PBEsol run on Co on the Si site at the Σ9 (221)[1-10] symmetric tilt GB in CaF₂-type CoSi2, number of solute atoms per unit GB area = 0.79 nm⁻² (remark: a lower, rearranged form isn't counted; the functionals differ on the solute's moment) finished: Co impurity moment = 0.00 μ_B